r²SCAN+rVV10 gives a surface Al atom (bonded to 5 O and F; 3.2 Å below the surface's top heavy atom; one of 14 alike) of fluorinated α-Al2O3(0001), with 5.1 terminal F and 5.1 bridging F per nm² a shortest Al-O bond distance of 1.77 angstrom, a distance from Al to its farthest bonded O neighbor of 1.97 angstrom and a r(Al-F) of 1.89 angstrom.